Crystal  Symmetry  System  Functional  Energy relative to the unstrained cell [meV/atom]  Mean in-plane stress, positive in tension [GPa]
Ag<sub>3</sub>In  No. 164  (0001) in-plane biaxial strain of -2.4%  DFT-PBEsol  11.94  -4.559